DFT results

ordered Ge0.25Si0.75 (P-4m2), rhenium-for-germanium substitution (Re_Ge), atomically ordered alloy by HSE06 -> nearest-neighbour Re–Si distance, charge state 0 2.36 angstrom, displacement of Re from the lattice site in charge state 0 0.01 angstrom, nearest-neighbour Re–Si distance, charge state -1 2.34 angstrom, displacement of Re from the lattice site in charge state -1 0.01 angstrom